Computed values

LaYTe2 (R3m) by r2SCAN+rVV10 → ħω_p 2.02 eV, Fermi velocity v_F (rms) 3.68 ×10⁵ m/s, ρ_0 × λ 47.1 ×10⁻¹⁶ Ω m², lowest free-carrier plasma energy 1.64 eV, largest intraband plasma frequency 2.18 eV, ρ_0λ along the best axis 42.4 ×10⁻¹⁶ Ω m²
C10H12ClN3O (P-1) by r2SCAN+rVV10 → energy offset between the first and second valence bands 0.00 eV
KCuPaSe4 (P21/m) by r2SCAN+rVV10 → ħω_p 2.47 eV, Fermi velocity v_F (rms) 7.10 ×10⁵ m/s, ρ_0 × λ 57.7 ×10⁻¹⁶ Ω m², lowest free-carrier plasma energy 0.06 eV, largest intraband plasma frequency 4.27 eV, ρ_0λ along the best axis 19.2 ×10⁻¹⁶ Ω m²
Ba2CaPt4Sn3 (P-4m2) by r2SCAN → unscreened Drude plasma energy 3.43 eV, lowest unscreened intraband plasma energy over electric-field directions 2.73 eV, position of the lowest plasmon resonance 11.71 eV, plasmonic figure of merit −ε′/ε″ at 633 nm 0.50, solar-weighted absorptance of an optically thick sample 45 %, visible light transmittance of a 10 nm film 44 %
SrSn3Se4 (Pm) by r2SCAN+rVV10 → average electron effective mass 0.27 m_0
Zr5Zn4Ga (P4/mmm) by r2SCAN → partial DOS of Zr 4d states at E_F per eV and Zr atom 0.81, partial DOS of Zn 3d states at E_F per eV and Zn atom 0.010, partial DOS of Ga 4s states at E_F per eV and Ga atom 0.042, partial DOS of Ga 4p states at E_F per eV and Ga atom 0.15
Sn2OF2 (P42/nmc) by r2SCAN → energy offset between the first and second valence bands 0.00 eV
BaCu2(PO4)2 (P-1) by r2SCAN → bulk/shear modulus ratio 1.96, speed of longitudinal sound waves 4.85 km s⁻¹, sound velocity v_T (shear mode) 2.67 km s⁻¹, mean sound velocity v_m 2.98 km s⁻¹, Debye temperature 368 K, κ_min 0.98 W/mK
Sc2AgZn3 (Pmm2) by r2SCAN → real relative permittivity (n² − k²) at 633 nm -8.2, imaginary part of the dielectric function at 633 nm 11
Sc6PdAl3 (P21/m) by r2SCAN → partial DOS of Sc 3d states at E_F per eV and Sc atom 1.02, partial DOS of Pd 4d states at E_F per eV and Pd atom 0.34, partial DOS of Al 3p states at E_F per eV and Al atom 0.31
PtGeSi (P21/c) by r2SCAN → incompressibility 133 GPa
C7H6N2O8 (C2) by r2SCAN+rVV10 → mean atoms-in-molecules (AIM) basin volume for C 8.4 Å^3, mean atoms-in-molecules (AIM) basin volume for H 2.8 Å^3, mean atoms-in-molecules (AIM) basin volume for O 15.8 Å^3, mean atoms-in-molecules (AIM) basin volume for N 7.0 Å^3